First-principles data

Calculations on the (100) surface of LaGa3 [C2/m] (10.9 Å film) with DFT-r2SCAN yield a surface energy of 0.92 J/m^2.

With DFT-r2SCAN, we obtain for the (11$\bar{2}$0) surface plane of rhombohedral CrTiC [R3m] (5.9 Å film) a workfunction of 3.27 eV.

Calculations on the (110) surface of MgPd2Sb [Fm-3m] (11.4 Å film) with DFT (LDA) yield a computed electronic band gap of 0.00 eV.

Calculations on the (11$\bar{2}$0) surface plane of hexagonal AlNiPdHf [P6$_3$mc] (10.4 Å film) with GAM yield a density of states N(E) averaged over approximately E$_F$ ± 0.2 eV of 0.683 states/eV per atom.

Calculations on a Zn atom occupying a Cd lattice site (ZnCd) in cubic CdMg$_3$Se$_4$ [P$\bar{4}$3m] (1 in 8) with DFT-HSE06 (remark: doubtful: it includes the strain energy of another functional's geometry) yield a ΔE$_{sub}$ of -0.13 eV.

With DFT-HSE06, we obtain for Cu2ZrSSeTe [C2/m] an E$_{form}$ of -0.90 eV atom⁻¹.

Calculations on trigonal Rh$_2$SrO$_6$ [P$\bar{3}$1m] with r²SCAN+D3(BJ)-ATM yield a density of states N(E) averaged over approximately E$_F$ ± 0.4 eV of 0.419 states/eV per atom, a near-E$_F$ spin polarization of -56.85 % and a highest spin moment of any atom of 0.918 Bohr magnetons.

Calculations on a neutral vacant P site (VP) (site 2 of 3) in monoclinic Al$_3$Ga$_3$P$_5$As [P2] (24-atom cell, from the pure elements) with r²SCAN+rVV10 (remark: doubtful: it includes the strain energy of another functional's geometry) yield a formation energy of 4.15 eV.